the reaction CH3OH* → CH3O* + H* on Mo(110) precovered with 12.5 CO per nm², 1.12 nm² cell | rev-vdW-DF2 | O-H bond length in the transition state (breaking bond): 1.19 Å | magnitude of the imaginary frequency at the transition state in the rigid-slab approximation: 967 cm-1 | total net Bader charge of the adsorbed species in the TS geometry: -0.22 e | ZPE correction to the forward barrier: -0.17 eV
HCOOH* + F* → HCOO* + HF* step on the (100) surface of Ir | rev-vdW-DF2 | O-H bond length in the transition state (breaking bond): 1.21 Å | hydrogen-fluorine distance in the activated complex (bond being formed): 1.17 Å | magnitude of the imaginary frequency at the transition state in the rigid-slab approximation: 425 cm-1 | total net Bader charge of the adsorbed species in the TS geometry: -1.00 e | ZPE correction to the forward barrier: -0.11 eV
bond-breaking step CH₃CH₂OH* → CH₃CH₂O* + H* on fluorine-precovered rhodium (111), 9.9 F nm⁻², 1.01 nm² cell | rev-vdW-DF2 (remark: the barrier may be too high, as the path starts above the reactants' lowest state) | O-H bond length in the transition state (breaking bond): 1.64 Å | magnitude of the imaginary frequency at the transition state in the rigid-slab approximation: 631 cm-1 | total net Bader charge of the adsorbed species in the TS geometry: -0.04 e | ZPE correction to the forward barrier: -0.23 eV